crystal	case	method	Bader charge of the reacting Ru atom at the transition state [e]	Bader charge of the reacting C atom at the transition state [e]	Bader charge of the reacting H atom at the transition state [e]
bare Ru(0001) surface	reaction Ru(tmm)(CO)3 → C7H5O3Ru* + H* (by C-H scission; Ru(tmm)(CO)3 = tricarbonyl(trimethylenemethane)ruthenium) at a full inhibitor layer of FC6H4NH2 (bound by FC6H4NH2 → C6H5NF* + ½ H2; 2.5 per nm²), less one molecule per cell,, supercell area of 1.57 nm²	r2SCAN+rVV10	0.10	-0.33	-0.03